Compound  Space group  Theory  Remark  Result  experiment
KSrSnCl₅  C2/c  r2SCAN+rVV10  -  heat of formation -2.05 eV atom⁻¹  -
HfPd₅In₄  P4/mmm  DFT (r2SCAN)  -  DOS at E_F 0.36 per eV per atom  -
CeTcMnSi2  I-4m2  DFT (r2SCAN)  -  net spin moment 0.73 μ_B/atom  -
K₃PrTb₂O₆  C2/m  hybrid DFT (HSE06)  4f levels left out  computed energy gap 5.28 eV  -
Ba₃YPtRuO₉  C2/m  DFT (r2SCAN)  -  stiffness matrix element C46 7.9 GPa  -
Na₂PuSnTe₄  P2/m  r2SCAN+rVV10  -  DOS at E_F 0.38 per eV per atom  -
gamma-MnS  -  DFT (r2SCAN)  -  compression modulus 60 GPa  MnS (alabandite, Fm-3m): bulk modulus 72 GPa (powder, isothermal, static compression)
P₂O₃  P2₁  r2SCAN+rVV10 shifted to the HSE06 gap  -  static index of refraction (electronic only) 1.87; ε_inf 3.51; n at 589 nm 1.92; long-wavelength Δn 0.162; birefringence at 589 nm 0.190; reciprocal dispersive power 25  -
Ba₂ZnHfTe₅  Cmc2₁  r2SCAN+rVV10  -  Pugh's ductility index (B/G) 1.85; longitudinal sound velocity 3.08 km/s; v_t 1.73 km/s; average sound speed v_avg 1.92 km/s; Debye temperature 177 K; κ_ph,min 0.35 W m-1 K-1  -
Ag₂CdMnBr₆  R3  r2SCAN+U+rVV10  -  formation energy relative to the convex hull 43 meV/atom; mass per unit volume 5.41 g cm⁻³  -
Li₄Ba₂InBi₃  P4̄m2  r2SCAN+rVV10  -  nearest-neighbour Li–Bi distance 2.74 Å; nearest-neighbour Li–In distance 2.90 Å; nearest-neighbour Ba–Bi distance 3.63 Å  -
Er₃Os  Pnma  DFT (r2SCAN)  -  Fermi-level DOS projected onto Er 5d orbitals (per eV per Er atom) 0.60; Fermi-level DOS projected onto Os 5d orbitals (per eV per Os atom) 0.24  -